Simulation summary

Compound; System; Functional; Antimony-121 chemical isomer shift [mm/s]
arsenopyrite-type RuSbTe; element: Sb; r2SCAN, calibrated; -0.19